PBEsol run on Br₆InSr₂Tl (space group R3) finished: CBM effective mass = 1.12 m0
HSE06 run on Cl₆NaRbTe (space group P312) finished: CBM effective mass = 1.65 m0
r²SCAN run on Br₅I₃Pt₄ (space group P1) finished: CBM effective mass = 0.90 m0
r²SCAN run on PbS₃Se₂Zn₄ (space group C2/m) finished: CBM effective mass = 0.19 m0
LDA run on Mg2AsN3 (space group Cmc21) finished: CBM effective mass = 0.28 m0
PBEsol run on AuLaS₂ (space group C2/m) finished: CBM effective mass = 0.39 m0
r²SCAN run on Br₆PdRa (space group R-3m) (remark: doubtful) finished: CBM effective mass = 0.33 m0
AM05 run on LaLiPtSn (space group F-43m) (remark: doubtful) finished: CBM effective mass = 0.52 m0
r²SCAN+rVV10 run on In3GaAlAs5 (space group R3m) (remark: doubtful: the gap is so narrow that the bands may be inverted) finished: CBM effective mass = 0.03 m0
r²SCAN run on Ga₂In₃N₅ (space group R3m) finished: CBM effective mass = 0.05 m0
r²SCAN+D3(BJ)-ATM run on Ba3Be3AsP2H3 (space group R3) finished: CBM effective mass = 0.88 m0
r²SCAN run on AuBr₂K (space group P6₃/mmc) finished: CBM effective mass = 0.57 m0
rVV10 run on MgBe3C8 (space group Immm) finished: CBM effective mass = 0.37 m0
GAM run on AgBiBr₅ClFr₂ (space group I4mm) finished: CBM effective mass = 0.32 m0
BEEF-vdW run on AgGa₂LiSe₄ (space group I-42m) finished: CBM effective mass = 0.14 m0
HLE17 run on CdCl₆CsTl (space group P312) finished: CBM effective mass = 1.99 m0
PBEsol run on BeGePAs (space group I212121) finished: CBM effective mass = 0.31 m0
r²SCAN+D3(BJ)-ATM run on F₅KTi (space group Immm) (remark: doubtful) finished: CBM effective mass = 4.07 m0
optB88-vdW run on Ba₃Se₄Sr₃Te₂ (space group C2) (remark: doubtful) finished: CBM effective mass = 0.37 m0
vdW-DF run on O₄SbSc (space group P2/c) (remark: doubtful) finished: CBM effective mass = 0.54 m0
HSE06 run on Li2SiSe3 (space group Imm2) finished: CBM effective mass = 0.38 m0
PBEsol+D3(BJ) run on CdO₄Zn (space group P2₁/c) (remark: doubtful) finished: CBM effective mass = 1.29 m0
optPBE-vdW run on BGaP₂ (space group R3m) finished: CBM effective mass = 0.33 m0
HSE06+D3(BJ) run on H₄In₃Te₄Tl (space group P1) finished: CBM effective mass = 0.30 m0
N12 run on Ca₄MgO₅ (space group I4/m) (remark: doubtful) finished: CBM effective mass = 0.63 m0
r²SCAN run on AsBiCs₄Sb₄ (space group Fmm2) finished: CBM effective mass = 1.63 m0
r²SCAN+D3(BJ) run on Rb2Na4Ag2S3O (space group Pm) finished: CBM effective mass = 0.58 m0
PBEsol run on Ac₂Cs₂S₃Se (space group Pm) (remark: doubtful) finished: CBM effective mass = 0.54 m0
r²SCAN+rVV10+SOC run on Bi₂S₄Sr (space group R-3m) finished: CBM effective mass = 0.31 m0
PBEsol run on FH₃K₂Mg (space group Immm) finished: CBM effective mass = 0.52 m0
PBEsol run on Ba3Lu4O9 (space group R32) finished: CBM effective mass = 0.48 m0
HSE06 run on AlH₄Na (space group Cmcm) finished: CBM effective mass = 0.85 m0